DFT results

low quartz (SiO₂), Feᵢ, charge +2, spin 2, about C1 symmetry, nucleus: O with 2 Si at 1.64 to 1.68 Å and 1 Fe at 2.31 Å, 2.31 Å from the atom with the most spin by DD-PBE0 on HSE06 geometries -> isotropic part of the ¹⁷O hyperfine tensor -7.89 MHz, oxygen-17 anisotropic hyperfine constant b, defined by A∥ = a + 2b -1.52 MHz, atomic spin population (Voronoi partitioning) 0.023 electrons
bare W(110) slab, SiH2I2 adsorbed on a full inhibitor layer of butanethiol (bound by BuSH → C4H9* + S* + ½ H2; 2.7 per nm²), less one molecule per cell,, at a gas pressure of 10 Pa, in a 1.48 nm² simulation cell by transition-state theory on optB88-vdW//r2SCAN+rVV10 (remark: not checked against measurements; with estimated vibrations) -> log10(equilibrium coverage) of the molecularly adsorbed species at 400 °C, as a fraction of sites and with reactions neglected 0.0
L21 SnZrNi₂, r2SCAN-optimized geometry by r2SCAN + Boltzmann transport with a constant mean free path (remark: this method missed its lab check) -> ordinary low-field Hall coefficient RH at 295 K (negative for electrons) 3.27 ×10⁻¹⁰ m³/C
PtAl [P213] by RPBE + defect scattering theory (remark: not checked against measurements; this defect holds the excess only below a site fraction of about 6e-06 at 400 °C; only the initial slope, as a whole at.% may add far less; spin-orbit coupling would change it) -> Δρ0 per at.% excess Al, Pt-vacancy-compensated, dilute limit 88.2 uOhm cm
SiI₃OH surface species on an MoSi₂(112) slab (tetragonal, Si-terminated) by RPBE//rev-vdW-DF2 (remark: the same calculation in rev-vdW-DF2 missed its lab check) -> energy of adsorption (negative = exothermic) 0.12 eV, ΔEf [H₂O(g)/SiH₄(g)/HI(g)/H₂(g) reference] -2.30 eV
bare Cu(111), Ti atom (bonded to 4 Br, and to 3 Cu of the surface) of intact adsorbed TiBr4, coverage 1.14 per nm² by PBEsol ΔSCF on r2SCAN+rVV10 geometries (remark: its lab check passed, but had no case like this; its calibration, in a metal, may not carry over; less sure for a transition metal in a compound) -> Ti 2p3/2 XPS peak position on a Fermi-referenced binding-energy scale calibrated with one measured line 454.79 eV
PH3 adsorbed on Ru(0001), with a full layer of H in fcc hollows, coverage 0.99 per nm², intact by RPBE -> shortest bond from adsorbate P to surface Ru 2.32 Å
ZnGaInO₄ [P2/m, #10], S(O), ordered-cation cell, O site, neighbours 2 Ga + 2 Zn, d_avg = 1.99 Å, M = 1 μB (q = +3), M = 0 μB (q = +2), metastable at q = +3 by DD-r2SCAN + one-dimensional multiphonon theory with HSE06 coupling (remark: one charge is never the lowest (negative U); an unsure charge correction; the repulsion is overstated; such values missed their lab check badly, and real capture can be far faster) -> direct multiphonon hole capture cross-section at 300 K, charge state +2 1.7e-21 cm²
amorphous multicomponent oxide with In, Ga and Zn cations in a mole ratio of 4:1:1, O atom (bonded to 3 In and 1 Zn at 2.00 to 2.22 Å), defect-free, melt-quenched sample 3 by r2SCAN with semicore states (remark: such values missed their lab check; a learned potential made the glass) -> ¹⁷O quadrupole coupling constant (C_Q) -1.67 MHz
(2×1) Si(100) with H on every dimer atom, one each, etch step (*Si)SiI3 + I(g) → *Si• + SiI4(g) (I• breaking the last Si-Si back bond; once the site has reacted with 2 HI), in-plane supercell area: 1.18 nm2 by r2SCAN+rVV10 (remark: this method missed its lab check on barriers; a barrierless path may exist; a lower path may exist; its electronic state is in doubt; other bonds change too; semilocal DFT tends to lower or remove radicals' barriers) -> activation energy Ea, referenced to the adsorbed state 1.31 eV, reverse barrier from the adsorbed products 2.20 eV
O at the Ir(111)/TiN(111) coincidence interface with N-terminated TiN, one solute atom per 1.02 nm², with TiN strained 0.8% and 0.8% to fit a 16:13 surface-cell match at 13.9° rotation by DFT-PBEsol (remark: the same calculation in r2SCAN missed its lab check; an idealized interface, with no sites tried inside the TiN) -> Rice-Wang change in cleavage work per impurity atom (negative when embrittling), impurity left on the Ir side of the cleaved interface -2.45 eV
β-ZrF4(100) with one added ZrF4 unit, ligand transfer F* + Al(CH3)3 → CH3* + AlF(CH3)2, which hands CH3 to the added Zr atom (originally bonded to 6 F), 1.54 nm² cell by HSE06-D3(BJ)//r2SCAN+rVV10 (remark: not checked against measurements) -> E_ads before reaction (negative = bound) -1.27 eV, energy of the adsorbed products relative to the separated reactants, before desorption -1.58 eV, ΔE (separated reactants → separated products, most stable surface structure found) 0.20 eV
cluster of 4 Co atoms on a WS₂ monolayer, lowest-energy structure found, unreacted with the surface by HSE06+D3(BJ)//r2SCAN+rVV10 (remark: the same calculation in r2SCAN+rVV10 missed its lab check) -> per-atom dissociation energy of the supported cluster into isolated adatoms 0.61 eV, Eb/n relative to isolated gas-phase atoms (positive = bound) 1.82 eV
gas-phase dissociative ionization e⁻ + tBu-dad → (CH3)3CNCHCHN + tBu⁺ + 2 e⁻, parent molecule: 1,4-di-tert-butyl-1,4-diazabutadiene by PBE0-D3(BJ)//ωB97X-D3(BJ) -> reaction threshold energy from thermochemistry at 0 K 9.74 eV
gaseous BF2Br, name: bromodifluoroborane by binary-encounter-Bethe (BEB) theory on Hartree-Fock orbitals with an ωB97M-V threshold (remark: not checked against measurements) -> total ionisation cross section σ_ion for 12 eV electrons 0.0355 Å², total ionisation cross section σ_ion for 15 eV electrons 0.653 Å², total ionisation cross section σ_ion for 20 eV electrons 1.84 Å², total ionisation cross section σ_ion for 30 eV electrons 3.94 Å², total ionisation cross section σ_ion for 50 eV electrons 5.94 Å², total ionisation cross section σ_ion for 70 eV electrons 6.56 Å²
the reaction Al(C2H5)* + H* → Al* + C2H6* on Al-terminated RuAl(100) by RPBE//rev-vdW-DF2 (remark: this method puts whole depositions too far uphill) -> ΔEr (each adsorbed species calculated separately) -0.53 eV
amorphous WO₃ with 4.1 OH/nm² (model of the native oxide on W), reaction Ru(tmm)(CO)3 → C7H5O3Ru* + H* (by C-H scission; Ru(tmm)(CO)3 = tricarbonyl(trimethylenemethane)ruthenium), at a gas pressure of 10 Pa, in a 1.46 nm² simulation cell by transition-state theory on r2SCAN+rVV10 (remark: this method missed its lab check on sticking probabilities; one patch of a glass that a learned potential made; with estimated vibrations) -> log10(A / s⁻¹) for the reaction from the adsorbed state at 250 °C 12.6, common logarithm of the forward reaction rate coefficient (per second, from the adsorbed state) at 250 °C -5.2
clean Si(001)-(2×1) with one top-layer Sn neighbour that is not bonded to the reaction site, at the nearest like site, reaction AsH3(g) → AsH2* + H* (dissociative adsorption) at the two atoms of one dimer (bare Si and bare Si), 2.36 nm² simulation cell by RPBE//r2SCAN+rVV10 (remark: r2SCAN+rVV10 missed its lab check on barriers) -> transition-state energy relative to the separated reactants 0.18 eV, activation energy of the reverse reaction 1.98 eV
amorphous multicomponent oxide with In, Ga and Zn cations in a mole ratio of 2:1:2, Zn atom (with a share of the trapped electrons; neighbours O at 1.92, 1.98 and 2.07 Å; nearest metal In at 2.62 Å; 4.04 Å from the defect) at interstitial H (charge -1; as a hydroxyl; nearest metals Zn at 2.4 Å, Zn at 2.4 Å, Zn at 2.6 Å, In at 2.9 Å and In at 3.0 Å) by LAK on r2SCAN geometries (remark: such values missed their lab check; a learned potential made the glass; it may ionize in a larger cell; metals trap two of the electrons, and in HSE06 such forms are almost never as stable as charge +1; includes a lasting rearrangement of the glass) -> ⁶⁷Zn quadrupolar coupling constant C_Q 16.0 MHz, quadrupolar asymmetry parameter ηQ 0.44
the gas-phase dissociative ionization e⁻ + AlF(NH2) → Al(NH2)⁺ + F + 2 e⁻ by B2GP-PLYP-D3(BJ)//ωB97X-D3(BJ) (remark: not checked against measurements) -> reaction threshold energy from thermochemistry at 0 K 13.28 eV
AB-type thermal ALD process for Ir on Ir(211) (A = Ir(C2H4)2Cp, B = O₂), doses: 10 Pa for 2 s then 100 Pa for 10 s, with 5 s purges by a mean-field microkinetic model on r2SCAN+rVV10//rev-vdW-DF2 (worse than guessing on published processes) (remark: this model missed its lab check; every site acts as a step edge in the model; the precursor already loosens a ligand as it lands; the model has no sink for the precursor's carbon, so any that stays limits growth; no growth of Ir, with solid C favoured; that may be false, as this functional puts deposition too far uphill) -> net Ir GPC at 100 °C 0.00 atoms/nm²
amorphous Al₂O₃ with 7.2 OH per 100 Å² of surface, Mo(CO)6 adsorbed on a full inhibitor layer of hexafluoroacetylacetone (enol) (bound by Hhfac + OH* → C5HO2F6* + H2O; 2.7 per nm²), less one molecule per cell,, at a gas pressure of 10 Pa, in a 1.11 nm² simulation cell by transition-state theory on r2SCAN+rVV10 (remark: not checked against measurements; one patch of a glass that a learned potential made; the slab has a lower form; with estimated vibrations) -> log10(equilibrium coverage) of the molecularly adsorbed species at 250 °C, as a fraction of sites and with reactions neglected -7.5
amorphous multicomponent oxide with In, Ga and Zn cations in a mole ratio of 3:1:2, 12 Ga atoms, defect-free, melt-quenched sample 1 by LAK on r2SCAN geometries (remark: such values missed their lab check; a learned potential made the glass) -> avg. ⁷¹Ga QCC magnitude (C_Q, all sites) 15.3 MHz, mean abs(C_Q) of ⁷¹Ga (9 sites, Ga–O CN = 4) 14.6 MHz, mean abs(C_Q) of ⁷¹Ga (3 sites, Ga–O CN = 5) 17.2 MHz
rutile TiO2 with 1 Ca for Ti and 2 F for O in 8 formula units, lowest arrangement found, stress-free, space group P1, the ideal rutile cell's axes a ≤ b by DFT-PBEsol (remark: the same calculation in r2SCAN+rVV10 missed its lab check; the cell is polar, so this may be a frozen ferroelectric's response; undoped rutile TiO2 comes out much too soft) -> frequency of the a-polarised soft phonon 141 cm⁻¹, soft phonon frequency for polarization along b 81 cm⁻¹, c-axis soft-mode frequency 130 cm⁻¹, fraction of the a-axis ionic permittivity due to the soft mode 0.17, fractional soft-mode contribution to ε_ion along b 0.11, fractional soft-mode contribution to ε_ion along c 0.36